Computed values

r2SCAN+rVV10 predicts that an α-In2Se3-type monolayer of In2S3 in its polar form (the polar form is taken with its fourfold metal below and sixfold above, in an applied vertical field D/ε0, positive upward, atoms held fixed) (remark: not checked against measurements) has a clamped-ion out-of-plane polarizability per unit area over ε_0 (derivative of the potential step with respect to the field) of 7.68 Å.
r2SCAN+rVV10 predicts that an antiparallel bilayer of MoSe2 on WSe2 in AbA CbC stacking (sites lettered from the bottom, anions in capitals, strained to a common lattice, in an applied vertical field D/ε0, positive upward, atoms held fixed) (remark: not checked against measurements) has a clamped-ion out-of-plane polarizability per unit area over ε_0 (derivative of the potential step with respect to the field) of 11.10 Å.
r2SCAN+rVV10 predicts that a 3-layer stack of BN in Ab Ca Ab stacking (stacking listed bottom to top, anions in uppercase, under an out-of-plane electric field D/ε0, positive pointing up, fixed atomic positions) (remark: not checked against measurements) has a clamped-ion out-of-plane polarizability per unit area over ε_0 (derivative of the potential step with respect to the field) of 6.17 Å.
r2SCAN+rVV10 gives a 3-layer stack of WSe2 in AbA BcB CaC stacking (sites lettered from the bottom, anions in capitals, in an applied vertical field D/ε0, positive upward, atoms held fixed) (remark: not checked against measurements) a clamped-ion out-of-plane polarizability per unit area over ε_0 (derivative of the potential step with respect to the field) of 16.64 Å.
r2SCAN+rVV10 predicts that a 4-layer stack of H-MoTe2 in AbA BcB AbA BcB stacking (sites lettered from the bottom, anions in capitals, in an applied vertical field D/ε0, positive upward, atoms held fixed) (remark: not checked against measurements) has a clamped-ion out-of-plane polarizability per unit area over ε_0 (derivative of the potential step with respect to the field) of 25.20 Å.
HSE06 on r2SCAN+rVV10 geometries predicts that a Janus MoSSe homobilayer with atomic sequence S-Mo-Se-Se-Mo-S and stacking sequence AbA BcB from bottom to top (stacking listed bottom to top, anions in uppercase, under an out-of-plane electric field D/ε0, positive pointing up, fixed atomic positions) (remark: not checked against measurements) has a clamped-ion out-of-plane polarizability per unit area over ε_0 (derivative of the potential step with respect to the field) of 10.58 Å.
r2SCAN+rVV10 gives a 3-layer stack of MoSe2 in AbA CaC AbA stacking (sites lettered from the bottom, anions in capitals, in an applied vertical field D/ε0, positive upward, atoms held fixed) (remark: not checked against measurements) a clamped-ion out-of-plane polarizability per unit area over ε_0 (derivative of the potential step with respect to the field) of 16.74 Å.
HSE06 on r2SCAN+rVV10 geometries gives a 3-layer stack of MoS2 in AbA CaC AbA stacking (sites lettered from the bottom, anions in capitals, in an applied vertical field D/ε0, positive upward, atoms held fixed) (remark: not checked against measurements) a clamped-ion out-of-plane polarizability per unit area over ε_0 (derivative of the potential step with respect to the field) of 15.21 Å.
DFT-LDA predicts that 3R-stacked bilayer WS2 (AbA BcB) (stacking listed bottom to top, anions in uppercase, under an out-of-plane electric field D/ε0, positive pointing up, fixed atomic positions) (remark: not checked against measurements) has a clamped-ion out-of-plane polarizability per unit area over ε_0 (derivative of the potential step with respect to the field) of 10.33 Å.
r2SCAN+rVV10 gives an α-In2Se3/α-In2Se3 bilayer (top layer fourfold side down, bottom layer fourfold side up, stacking AcBbA BcCaB) (stacking listed bottom to top, anions in uppercase, under an out-of-plane electric field D/ε0, positive pointing up, fixed atomic positions) (remark: not checked against measurements) a clamped-ion out-of-plane polarizability per unit area over ε_0 (derivative of the potential step with respect to the field) of 16.82 Å.
HSE06 on r2SCAN+rVV10 geometries gives an antiparallel bilayer of WS2 on MoS2 in AbA CbC stacking (sites lettered from the bottom, anions in capitals, strained to a common lattice, in an applied vertical field D/ε0, positive upward, atoms held fixed) (remark: not checked against measurements) a clamped-ion out-of-plane polarizability per unit area over ε_0 (derivative of the potential step with respect to the field) of 10.09 Å.
HSE06 on r2SCAN+rVV10 geometries gives a Janus WSSe homobilayer with atomic sequence Se-W-S-S-W-Se and stacking sequence AbA BcB from bottom to top (stacking listed bottom to top, anions in uppercase, under an out-of-plane electric field D/ε0, positive pointing up, fixed atomic positions) (remark: not checked against measurements) a clamped-ion out-of-plane polarizability per unit area over ε_0 (derivative of the potential step with respect to the field) of 10.55 Å.